First-principles data

C12H11NO3 (space group P-1, triclinic) by r2SCAN+rVV10 => hole effective mass at 3° from the b axis 3.5 m_0, effective hole mass along a direction tilted 7° from the normal to the a–b plane 29 m_0
C18H14BrN3O2S (space group P-1) by r2SCAN+rVV10 => mean net atomic charge of C from Bader analysis 0.20 e, mean net atomic charge of H from Bader analysis 0.10 e, mean net atomic charge of O from Bader analysis -1.18 e, mean net atomic charge of N from Bader analysis -0.96 e, mean net atomic charge of S from Bader analysis 0.36 e, mean net atomic charge of Br from Bader analysis -0.13 e
NbGa2 (space group Pnma, orthorhombic) by r2SCAN => electronic density of states at the Fermi level N(EF) 0.33 per eV per atom
Cs2NaRhCl6 (space group Fm-3m, cubic) by HSE06 => calculated minimum direct energy gap 3.04 eV, calculated band gap including spin-orbit coupling 2.97 eV